We ran HSE06 on RhPdLiF<sub>6</sub> (P-31c) and found that its theoretical minimum vertical gap between the valence and conduction bands is 3.40 eV.
When GaNiAtO<sub>6</sub> (P-31c) is calculated with r²SCAN+U, the conduction-band effective mass parallel to the ab plane is 0.33 m₀ and the electron mass parallel to the c-axis is 0.37 m₀.
We ran r²SCAN+rVV10 shifted to the HSE06 gap on NbI<sub>4</sub> (Cmc2<sub>1</sub>) and found that its theoretical absorption onset relative to the band gap is 0.40 eV, its direct-transition absorption onset at α = 10 × 10⁴ cm⁻¹ is 1.78 eV, its absorption coefficient at 589 nm from direct transitions is 19 per μm and its ideal solar cell efficiency for a 0.5 μm thick absorber with direct absorption only is 22.1 %.
We ran r²SCAN+rVV10 on HgTbKBr<sub>6</sub> (P-31c) and found that its energy separation between the two highest valence bands is 0.00 eV.